Simulation summary

BaGeO₃ in P2₁2₁2₁; DFT (r2SCAN); rms displacement along one axis (O, 0 K) 6.5 pm; rms displacement along one axis (O, 300 K) 12.1 pm; rms displacement along one axis (Ge, 0 K) 3.9 pm; rms displacement along one axis (Ge, 300 K) 8.9 pm; rms displacement along one axis (Ba, 0 K) 4.0 pm; rms displacement along one axis (Ba, 300 K) 10.5 pm
ordered Mg₀.₅Hg₀.₅SiP₂ in I-4; DFT (r2SCAN); rms displacement along one axis (Hg, 0 K) 4.0 pm; rms displacement along one axis (Hg, 300 K) 12.0 pm
copper magnesium gallium selenide (CuMg₂GaSe₄) in I-42m; DFT (r2SCAN); rms displacement along one axis (Mg, 0 K) 6.0 pm; rms displacement along one axis (Mg, 300 K) 11.7 pm; rms displacement along one axis (Cu, 0 K) 5.6 pm; rms displacement along one axis (Cu, 300 K) 14.1 pm; rms displacement along one axis (Ga, 0 K) 4.4 pm; rms displacement along one axis (Ga, 300 K) 10.4 pm
Mg₂GaO₂(BO₃) in Pbam; DFT (r2SCAN); rms displacement along one axis (Ga, 0 K) 3.6 pm; rms displacement along one axis (Ga, 300 K) 6.1 pm
Ag2O3 in Fdd2; DFT (r2SCAN); rms displacement along one axis (O, 0 K) 5.6 pm; rms displacement along one axis (O, 300 K) 9.0 pm; rms displacement along one axis (Ag, 0 K) 3.4 pm; rms displacement along one axis (Ag, 300 K) 7.5 pm
ordered Sc₀.₁₂₅Ga₀.₈₇₅N in Cm; DFT (r2SCAN); rms displacement along one axis (N, 0 K) 4.9 pm; rms displacement along one axis (N, 300 K) 6.4 pm; rms displacement along one axis (Sc, 0 K) 4.0 pm; rms displacement along one axis (Sc, 300 K) 6.3 pm; rms displacement along one axis (Ga, 0 K) 3.5 pm; rms displacement along one axis (Ga, 300 K) 5.9 pm
bismuth magnesium indium oxide (BiMg₂InO₆) in R3; DFT (r2SCAN); rms displacement along one axis (O, 0 K) 5.3 pm; rms displacement along one axis (O, 300 K) 7.3 pm; rms displacement along one axis (Mg, 0 K) 4.9 pm; rms displacement along one axis (Mg, 300 K) 7.2 pm; rms displacement along one axis (In, 0 K) 3.2 pm; rms displacement along one axis (In, 300 K) 6.3 pm
orthorhombic perovskite SrZrO₃ in Pnma; DFT (r2SCAN); rms displacement along one axis (O, 0 K) 6.0 pm; rms displacement along one axis (O, 300 K) 9.0 pm; rms displacement along one axis (Sr, 0 K) 4.2 pm; rms displacement along one axis (Sr, 300 K) 8.6 pm; rms displacement along one axis (Zr, 0 K) 3.2 pm; rms displacement along one axis (Zr, 300 K) 5.7 pm
erbium bismuth selenide (ErBiSe₃) in P2₁/m; DFT (r2SCAN); rms displacement along one axis (Se, 0 K) 4.5 pm; rms displacement along one axis (Se, 300 K) 11.3 pm; rms displacement along one axis (Er, 0 K) 3.7 pm; rms displacement along one axis (Er, 300 K) 10.6 pm; rms displacement along one axis (Bi, 0 K) 3.8 pm; rms displacement along one axis (Bi, 300 K) 12.5 pm
barium niobium oxide (Ba₅Nb₄O₁₅) in P-3m1; DFT (r2SCAN); rms displacement along one axis (O, 0 K) 6.0 pm; rms displacement along one axis (O, 300 K) 9.1 pm; rms displacement along one axis (Nb, 0 K) 3.2 pm; rms displacement along one axis (Nb, 300 K) 6.1 pm; rms displacement along one axis (Ba, 0 K) 3.6 pm; rms displacement along one axis (Ba, 300 K) 8.2 pm
stannite CuZn2InS4 in I-42m; DFT (r2SCAN); rms displacement along one axis (In, 0 K) 4.0 pm; rms displacement along one axis (In, 300 K) 9.7 pm
α-TeO₂ in P4₁2₁2; DFT (r2SCAN); rms displacement along one axis (O, 0 K) 6.3 pm; rms displacement along one axis (O, 300 K) 11.3 pm; rms displacement along one axis (Te, 0 K) 3.4 pm; rms displacement along one axis (Te, 300 K) 8.5 pm
double perovskite Ba₂YSbO₆; DFT (r2SCAN); rms displacement along one axis (Ba, 0 K) 3.7 pm; rms displacement along one axis (Ba, 300 K) 8.4 pm
lithium strontium tantalum oxide (LiSr₃TaO₆) in R-3c; DFT (r2SCAN); rms displacement along one axis (Ta, 0 K) 2.8 pm; rms displacement along one axis (Ta, 300 K) 6.4 pm
zinc beryllium selenide (Zn₃BeSe₄) in P-43m; DFT (r2SCAN); rms displacement along one axis (Be, 0 K) 7.1 pm; rms displacement along one axis (Be, 300 K) 10.4 pm; rms displacement along one axis (Zn, 0 K) 4.7 pm; rms displacement along one axis (Zn, 300 K) 10.5 pm; rms displacement along one axis (Se, 0 K) 4.1 pm; rms displacement along one axis (Se, 300 K) 8.8 pm
ZnO2 in Pa-3; DFT (r2SCAN); rms displacement along one axis (O, 0 K) 5.4 pm; rms displacement along one axis (O, 300 K) 7.4 pm; rms displacement along one axis (Zn, 0 K) 4.1 pm; rms displacement along one axis (Zn, 300 K) 7.5 pm
2H-WTe₂ in P6₃/mmc; DFT (r2SCAN); rms displacement along one axis (Te, 0 K) 3.4 pm; rms displacement along one axis (Te, 300 K) 8.0 pm; rms displacement along one axis (W, 0 K) 3.0 pm; rms displacement along one axis (W, 300 K) 7.6 pm
ordered Hg₀.₅Cd₀.₅Te in P-4m2; DFT (r2SCAN); rms displacement along one axis (Cd, 0 K) 5.0 pm; rms displacement along one axis (Cd, 300 K) 16.4 pm; rms displacement along one axis (Te, 0 K) 4.3 pm; rms displacement along one axis (Te, 300 K) 14.3 pm; rms displacement along one axis (Hg, 0 K) 4.9 pm; rms displacement along one axis (Hg, 300 K) 19.5 pm